compound & space group & case & method & remark & result \\
\hline
Au2Al2SSe3 & #5 & - & HSE06+BSE & - & refractive index n at 589 nm with electron-hole interaction 3.056 \\
SrNiRuGe2 & #119 & biaxial ε∥ = +3%, (001) plane & DFT (r2SCAN) & - & density of states N(E) averaged over approximately EF ± 0.2 eV 0.494 states/eV per atom; E_strained − E_unstrained 17.36 meV per atom; average in-plane normal stress (+ tensile, − compressive) 4.443 GPa \\
Au4AgIn & #12 & - & hybrid DFT (HSE06) & - & calculated band gap Eg 0.00 eV \\
MgRh2NiC & P4/mmm & - & MACE-MPA-0 (machine-learned potential) & without LO-TO splitting & highest-frequency Γ mode without LO–TO splitting 427 1/cm \\
Ta2NbN3 & #8 & - & r²SCAN+SOC & - & ΔEf -1.33 eV/atom \\
La2AsO2 & #139 & - & DFT (r2SCAN) & - & bulk modulus K 69 GPa \\
PdNiSi2 & P4/mmm & - & WC & - & density of states N(E) averaged over approximately EF ± 0.2 eV 0.382 states/eV per atom; avg. Fermi velocity vF 6.313 10⁵ m/s \\
BaBi2B2O7 & R32 & - & AM05 & - & atomic volume 14.5 Å³ per atom \\
ordered Sr0.5Ca0.5O & #141 & uniaxially strained by +3% along [110] & HSEsol & - & calculated minimum vertical band gap 4.838 eV \\
FeMn4 & #87 & - & DFT (LDA) & not the ground state; doubtful & atomic volume 10.0 Å³ per atom \\
AuAg2Sn2Sb & R-3m & - & PET-OMAD-S (machine-learned potential) & - & wavenumber of the lowest-lying optical phonon at the Brillouin zone centre (negative if imaginary) 17.47 1/cm \\
CaAg2Ga3 & P6/mmm & - & PET-OMAD-S (machine-learned potential) & - & wavenumber of the lowest-lying optical phonon at the Brillouin zone centre (negative if imaginary) 19.24 1/cm \\
Sr2MnO2Cl2 & #139 & uniaxially strained by -1.6% along [001] & r²SCAN+rVV10 & - & magnetic moment per atom 0.71 Bohr magnetons per atom \\
Pb5S2Se2Te & #160 & - & optB88-vdW & doubtful: it includes the strain energy of another functional's geometry & ΔEf -0.60 eV/atom \\
Hf2ZrS2Te2Se2 & #12 & - & rMS-RPBEl & doubtful: it includes the strain energy of another functional's geometry & ΔEf -1.21 eV/atom \\
Li2MgCdN2 & R3m & - & PET-OMat-S (machine-learned potential) & - & wavenumber of the lowest-lying optical phonon at the Brillouin zone centre (negative if imaginary) 156.8 1/cm \\
NaCaSeCl & #160 & - & DD-r²SCANH & - & calculated minimum vertical band gap 4.772 eV \\
Ta2Ir & I4/mcm & - & PET-OMat-S (machine-learned potential) & - & bulk modulus K 234 GPa \\
BaCaZn2In2 & #164 & - & DFT (r2SCAN) & - & density of states N(E) averaged over approximately EF ± 0.2 eV 0.381 states/eV per atom \\
Ca3Ta2O8 & #166 & - & DFT (r2SCAN) & - & low-frequency dielectric constant 36.7 \\
Li3BrICl & Cc & - & DFT (r2SCAN) & without LO-TO splitting & highest-frequency Γ mode without LO–TO splitting 365 1/cm \\
AgAlSeTe & #24 & - & DFT (PBEsol) & - & electron band mass 0.11 m_0 \\
Cu2HgGeS3Te & Cm & - & PET-OMat-S (machine-learned potential) & - & Debye characteristic temperature from elastic data 240.0 K \\
AlInGaBSb3As & #6 & - & PET-MAD-S 1.6 (machine-learned potential) & - & bulk modulus K 57 GPa \\